{"formula": "gaseous Rh(OH)2F4", "xc": "PW6B95-D3(BJ)//ωB97X-D3(BJ)", "remark": "the doublet is spin-contaminated, so the true gap may be twice this", "energy of the doublet relative to the quartet [kJ/mol]": 18.5}